DFT results

PBE+SOC run on ordered Si1.5Ge0.5C (P3m1) finished: density of states within about 0.2 eV of the Fermi level = 0.255 states/eV per atom
MACE-MPA-0 (machine-learned potential) run on FeB-type TiSi (Pnma), -1% uniaxial strain along [001] finished: energy relative to the unstrained cell = 1.149 meV/atom, uniaxial stress, positive in tension = -2.477 GPa
DFT (r2SCAN) run on Pt2Al3 (P-3m1) finished: lowest optical phonon at the zone centre (negative if imaginary) = 112.5 cm⁻¹
DFT-PBE run on ordered Sc0.5In0.5N (C2/m), [001] axis strained uniaxially by -0.8% finished: lattice constant a = 16.94 Å, lattice constant b = 3.273 Å, lattice constant c = 5.610 Å, density = 6.353 g/cm³, mean distance to the nearest neighbour = 2.283 Å, shortest distance from Sc to its first shell of neighbours = 2.249 Å
PW91 run on BiI (P63/mmc) finished: density of states within about 0.2 eV of the Fermi level = 1.033 states/eV per atom, mean Fermi velocity = 4.759 10⁵ m/s
HSE06@PBE run on ordered In0.5Ga0.5Se (R3m) finished: computed smallest direct gap = 0.776 eV
DFT-PBEsol run on MnFeGe (P63/mmc) finished: density of states within about 0.2 eV of the Fermi level = 0.746 states/eV per atom, spin polarisation near the Fermi level = 0.34 %, largest spin moment on one atom = 2.203 μB
DFT-PBE run on LaYCr2O6 (R3) finished: hole mass (harmonic mean over directions) = 5.545 m_e, largest spin moment on one atom = 2.628 μB